ordered Hg₀.₅Zn₁.₅Al (space group P6₃/mmc)
functional: r2SCAN
net magnetic moment μ: 0.00 μ_B/atom

NaLuCl₄ (space group I-42m)
functional: r2SCAN+rVV10
net magnetic moment μ: 0.00 μ_B/atom

Cu₂Al₃Si₃P₈ (space group P-4)
functional: r2SCAN
net magnetic moment μ: 0.00 μ_B/atom

Rb₃TaO₄ (space group P-1)
functional: r2SCAN+rVV10
net magnetic moment μ: 0.00 μ_B/atom

LiZnCoF₆ (space group P4₂nm)
functional: r2SCAN+U
net magnetic moment μ: 0.00 μ_B/atom

As2O (space group Pmmn)
functional: r2SCAN
net magnetic moment μ: 0.00 μ_B/atom

gamma-SnF2 (space group P41212)
functional: r2SCAN
net magnetic moment μ: 0.00 μ_B/atom

ordered Hg₀.₅Zn₀.₅ (space group P4/mmm)
functional: r2SCAN
net magnetic moment μ: 0.00 μ_B/atom

AcSbTe (space group P4/nmm)
functional: r2SCAN+rVV10
net magnetic moment μ: 0.00 μ_B/atom

La₂SI (space group R-3m)
functional: r2SCAN+rVV10
net magnetic moment μ: 0.00 μ_B/atom

TaWO5(OH) (space group P1)
functional: r2SCAN+rVV10
net magnetic moment μ: 0.00 μ_B/atom

Li₅Cu₃Co₂O₁₀ (space group R-3m)
functional: r2SCAN+U
remark: the magnetic order is undecided
net magnetic moment μ: 0.10 μ_B/atom